Computed values

RuAl (ruthenium monoaluminide) (space group Pm3̄m), atomic chlorine adsorbed on the (110) surface, unreconstructed, with the step along [1-11], on the vicinal (5 4 -1) surface with terraces 10.9 Å wide, one Cl per 10.3 Å of step, with Cl at the step, bonded to 1 Al of the terrace, 1 Ru of the terrace and 1 Ru of the step's edge
functional: DFT-PBEsol
remark: not checked against measurements; on a coarse k-mesh; may be a saddle
energy relative to the most stable step site: 0.24 eV

amorphous Ga-Zn-O with Ga:Zn = 1:5, O atom (bonded to 1 Ga and 3 Zn at 1.85 to 2.23 Å), defect-free, quenched sample 4
functional: DFT-r2SCAN
remark: such values missed their lab check; a learned potential made the glass
¹⁷O C_Q: 3.90 MHz
electric-field-gradient (EFG) asymmetry η: 0.23

a-InGaZnO (In:Ga:Zn = 2:3:1), Ga atom (neighbours O at 1.83, 1.84 and 1.88 Å; H at 1.62 Å; nearest metal Ga at 3.02 Å; 1.62 Å from the defect) at an O vacancy holding one H (charge +1; as H on metal; the missing O was bonded to 1 In and 2 Ga; nearest metals Ga at 1.8 Å, In at 1.9 Å, Ga at 2.8 Å, Ga at 3.3 Å and Ga at 3.4 Å)
functional: LAK ΔSCF on r2SCAN geometries
remark: not checked against measurements; a learned potential made the glass; without the cell's charged background, about 0.2 eV higher per unit of positive charge
Ga 2p chemical shift in binding energy, referenced to the average of all Ga sites in the defect-free film: 0.36 eV

amorphous Ga-Zn-O with Ga:Zn = 1:2, Zn atom (neighbours O at 1.98 and 2.10 Å; H at 1.56 Å; nearest metal Zn at 2.71 Å; 1.56 Å from the defect) at an O vacancy with one H 2.6 Å away (charge -1; as H on metal; the missing O was bonded to 4 Zn; the metals nearest to the vacant site are Zn at 1.5 Å, Zn at 1.6 Å, Zn at 1.8 Å, Zn at 2.1 Å and Zn at 3.5 Å)
functional: HSE06 on r2SCAN geometries
remark: such values missed their lab check; a learned potential made the glass; metals trap two of the electrons, and in HSE06 such forms are almost never as stable as charge +1; the sign means little, as η is near 1
electric quadrupole interaction constant C_Q(⁶⁷Zn): -32.2 MHz
electric-field-gradient (EFG) asymmetry η: 0.98

amorphous In2O3, In atom (bonded to 5 O; 3.37 Å from the defect) at an O vacancy (charge +2; the missing O was bonded to 3 In; nearest metals In at 2.3 Å, In at 2.4 Å, In at 3.3 Å, In at 3.4 Å and In at 4.0 Å)
functional: LAK on r2SCAN geometries
remark: such values missed their lab check, which had only other elements; a learned potential made the glass; includes a lasting rearrangement of the glass
¹¹⁵In NMR quadrupolar coupling parameter C_Q: 183 MHz

amorphous Si₃N₄ with F and NH surface densities of 4.3 and 4.3 nm⁻², respectively, etch step (*N)2(*NH)SiF + HF(g) + NH3(g) → (*N)(*NH)SiF2 + *NH + NH3(g) (HF breaking the Si-N back bond (to *N), with NH3 as the proton's relay), at the Si that starts bonded to F at 1.59, N at 1.69, N at 1.80 and N at 1.84 Å, whose 1.84 Å bond breaks, 1.16 nm² cell
functional: transition-state theory on rev-vdW-DF2//r2SCAN+rVV10
remark: r2SCAN+rVV10 missed its lab check on barriers; its edge-sharing tetrahedra may be unusually reactive; one patch of a glass that a learned potential made; one site of one small amorphous model; the surface is metastable, as it has a lower form; this method's largest rise lies between other states
log base 10 of the per-second reaction rate constant of the adsorbed species at 25 °C: 6.1
log base 10 of the per-second reaction rate constant of the adsorbed species at 250 °C: 8.8
log base 10 of the per-second reaction rate constant of the adsorbed species at 600 °C: 10.3

a-InGaZnO (In:Ga:Zn = 3:2:1), In atom (bonded to 5 O; 3.83 Å from the defect) at interstitial H (charge -1; as H on metal; nearest metals Ga at 1.5 Å, In at 2.3 Å, Ga at 3.4 Å, Ga at 3.7 Å and Zn at 3.8 Å)
functional: LAK on r2SCAN geometries
remark: such values missed their lab check, which had only other elements; a learned potential made the glass; usually not the lowest form at this charge; includes a lasting rearrangement of the glass
¹¹⁵In NMR quadrupolar coupling parameter C_Q: -206 MHz

rutile (titanium(IV) oxide), Zn substitutional on Ti, charge -1, spin 1/2, about Cs symmetry, nucleus: O with 3 Ti at 1.91 to 2.04 Å, 2.77 Å from the atom with the most spin, mean of 2 alike
functional: DFT-HSE06
remark: this charge is never the stable one
¹⁷O Fermi contact term: -3.08 MHz
electron–nuclear dipolar coupling constant T for ¹⁷O (A∥ = A_iso + 2T): -3.25 MHz
¹⁷O quadrupole coupling constant: 1.74 MHz
EFG asymmetry (Vxx − Vyy)/Vzz: 0.75
net spin within the atom's Voronoi cell: 0.017 electrons
p-orbital spin population in the atom's PAW sphere: 0.015 electrons

amorphous In-Ga-Zn oxide (In:Ga:Zn = 1:2:1), O atom (bonded to 1 In and 2 Ga at 1.82 to 2.18 Å), defect-free, quenched sample 5
functional: HSE06 on r2SCAN geometries
remark: such values missed their lab check; a learned potential made the glass
¹⁷O C_Q: 5.42 MHz

cluster of 5 gold atoms on adsorbate-free CoSi₂(111) whose surface is a Si-Co-Si trilayer, lowest heaped or upright form
functional: r2SCAN+rVV10
closest Au···Au contact within the cluster: 2.69 angstrom
d_min(Si_surf): 2.46 angstrom
cluster charge by Bader (QTAIM) partitioning: -1.44 e
μ_spin(cluster), Hirshfeld: 0.0 μB
cluster adhesion energy referenced to the unrelaxed gas-phase cluster in its supported shape (positive means bound): 11.37 eV

a-InGaZnO (In:Ga:Zn = 1:4:1), O atom (bonded to 1 In and 2 Ga at 1.99 to 2.11 Å), defect-free, quenched sample 8
functional: HSE06 on r2SCAN geometries
remark: such values missed their lab check; a learned potential made the glass
¹⁷O C_Q: 3.53 MHz

a-InGaZnO (In:Ga:Zn = 2:1:1), In atom (bonded to 5 O; 3.48 Å from the defect) at an O vacancy (charge +2; the missing O was bonded to 2 In, 1 Ga and 1 Zn; nearest metals In at 2.1 Å, Ga at 2.4 Å, In at 2.7 Å, Zn at 2.7 Å and In at 3.5 Å)
functional: DFT-r2SCAN
remark: such values missed their lab check, which had only other elements; a learned potential made the glass
¹¹⁵In NMR quadrupolar coupling parameter C_Q: -315 MHz
electric-field-gradient (EFG) asymmetry η: 0.49

F on N's site near the interface of Al2O3 on GaN(0001), 0.4 Å into the GaN from interface 1, the Ga face, (0001), of GaN against Al2O3
functional: TASK
remark: one site in one model; includes a wider rearrangement of the stack; the same calculation in HSE06 missed its lab check
+2/0 trap level above the GaN valence band edge: 1.88 eV
0/-2 trap level above the GaN valence band edge: 2.95 eV

hydrogen-free a-SiOC containing 9 at.% carbon (Si₄₂C₁₀O₆₄ cell), reaction Si-C + CH3OH → Si-OCH3 + H-C of one molecule with one Si-C bond, at one 1.93 Å bond picked as typical, with the attacked Si bonded to 2 O and 2 C, and the leaving C to 4 Si at angles of 109°, 113° and 117° to the bond
functional: rev-vdW-DF2 on r2SCAN+rVV10 geometries
remark: barely checked against measurements; the glass is a bond-switching model; other bonds change too; probably about 0.2 eV too low, to judge by coupled cluster on molecules; includes the molecule's move from another atom, where it may react more easily
barrier height from the molecule's lowest-energy configuration adjacent to the bond: 3.97 eV

AlN in the NaCl (B1) structure containing 4.17% gallium and 4.17% yttrium on the metal sites, stress-free, one quasi-random Al44Ga2Y2N48 cell
functional: r2SCAN+rVV10
remark: not checked against measurements
lattice constant a: 4.092 angstrom

Si(110), with one H on each top Si atom, etch step (*Si)(*SiH)SiF2 + H2O2(g) → (*SiH)SiF2(OH) + *Si(OH) (H2O2 breaking the Si-Si back bond; once the site has reacted with 1 HF), 1.25 nm² cell
functional: r2SCAN+rVV10
Si-O bond length of the shorter new bond in the product structure: 1.65 angstrom
equilibrium length of the longer new Si-O bond in the product: 1.66 angstrom